{"formula": "TiSnS2Te2", "sg": "P-3m1", "xc": "rev-vdW-DF2", "remark": "doubtful: it relaxed to a cell whose proportions differ from the given one's by over 8%", "N(E) within ~0.2 eV of EF [states/eV per atom]": 0.589}
{"formula": "matlockite-type PbFBr", "xc": "DFT (LDA)", "remark": "doubtful: it includes the strain energy of another functional's geometry", "energy relative to the Cmcm phase [meV/atom]": -83.89}
{"formula": "SnHf3O2", "sg": "C2/m", "xc": "DFT (LDA)", "N(E) within ~0.4 eV of EF [states/eV per atom]": 0.392}
{"formula": "CuAuPtSc", "sg": "Pmmm", "case": "biaxially strained by +2.25% in the (001) plane, cell otherwise fixed", "xc": "MS1", "N(E) within ~0.2 eV of EF [states/eV per atom]": 0.486, "Fermi-surface average of vF [10⁵ m/s]": 5.108, "strain energy per atom [meV/atom]": 14.59, "average in-plane normal stress (+ tensile, − compressive) [GPa]": 7.465}
{"formula": "Ag2SbGaTe4", "sg": "Ama2", "xc": "DFT-HSE06", "remark": "doubtful: it includes the strain energy of another functional's geometry", "heat of formation [eV/atom]": -0.16}
{"formula": "Y3Sc3Zn2N2", "sg": "R-3m", "xc": "PET-OMat-S (machine-learned potential)", "heat of formation [eV/atom]": -0.89}
{"formula": "AgBaN", "sg": "C2/c", "case": "-1.2% uniaxial deformation along [010]", "xc": "DFT-r2SCAN", "strain energy per atom [meV/atom]": 0.646, "uniaxial stress σ (positive in tension) [GPa]": -0.694}
{"formula": "SbSe2", "sg": "C2/m", "case": "+2% biaxial strain in the (001) plane, other dimensions held", "xc": "r2SCAN+D3(BJ)", "remark": "doubtful", "electron band mass [m_0]": 0.24}